Simulation summary

| compound | functional | remark | result |
|---|---|---|---|
| I4/mmm La2BiO2(101) on P21/c ZrO2(110) | r2SCAN+rVV10 with HSE06 band edges | this method failed a lab check: a barrier's change between two metals on one substrate | Schottky barrier Φ_n 0.78 eV; Schottky barrier Φ_p 4.42 eV |
| TiAl(101) on top of monoclinic HfZrO4(10-2) [ferroelectric hafnia (210)] | r2SCAN+rVV10 with HSE06 band edges | this method failed a lab check: a barrier's change between two metals on one substrate | Schottky barrier Φ_n 1.24 eV; Schottky barrier Φ_p 4.48 eV |
| Zr5Ge3 deposited on ZnO(000-1) | r2SCAN with HSE06 band edges | this method failed its lab check | Schottky barrier Φ_n 0.09 eV; Schottky barrier Φ_p 2.41 eV |
| amorphous La0.7Zn0.3O1.16N0.13 on a GaN substrate | r2SCAN with hybrid band edges | a learned potential made the glass; this method failed a lab check: barrier for electrons | conduction band lineup (La0.7Zn0.3O1.16N0.13 measured from GaN) 1.162 eV |
| Ru2Si(001) on top of NdPO4(010) | r2SCAN+rVV10 with HSE06 band edges | this method failed a lab check: a barrier's change between two metals on one substrate; 4f levels left out | Schottky barrier Φ_n 2.92 eV; Schottky barrier Φ_p 4.59 eV |
| Lu(10-10) on top of GeS(100) | r2SCAN+rVV10 with HSE06 band edges | this method failed a lab check: a barrier's change between two metals on one substrate | Schottky barrier Φ_n 0.92 eV; Schottky barrier Φ_p 0.77 eV |
| ThNi2(10-11) on top of As2Te3(100) | r2SCAN+rVV10 with HSE06 band edges | this method failed a lab check: a barrier's change between two metals on one substrate | Schottky barrier Φ_n 0.22 eV; Schottky barrier Φ_p 0.44 eV |
| PtSe2(0001) on top of MgGeO3(11-1) | r2SCAN+rVV10 with HSE06 band edges | this method failed a lab check: a barrier's change between two metals on one substrate | Schottky barrier Φ_n 3.41 eV; Schottky barrier Φ_p 1.18 eV |
| ErS deposited on 6H-SiC(000-1) | r2SCAN with HSE06 band edges | this method failed its lab check; 4f levels left out | Schottky barrier Φ_n 2.72 eV; Schottky barrier Φ_p 0.19 eV |
| P6/mmm YSi2(11-20) on I41/a SrMoO4(112) | r2SCAN+rVV10 with HSE06 band edges | this method failed a lab check: a barrier's change between two metals on one substrate | Schottky barrier Φ_n 0.40 eV; Schottky barrier Φ_p 4.78 eV |
| VB2 deposited on GaN(0001) | r2SCAN with HSE06 band edges | this method failed its lab check | Schottky barrier Φ_n 1.32 eV; Schottky barrier Φ_p 1.84 eV |
| AuSn(10-10) on top of InGaN2(010) [wurtzite (10-10)] | r2SCAN+rVV10 with HSE06 band edges | this method failed a lab check: a barrier's change between two metals on one substrate | Schottky barrier Φ_n 0.07 eV; Schottky barrier Φ_p 1.52 eV |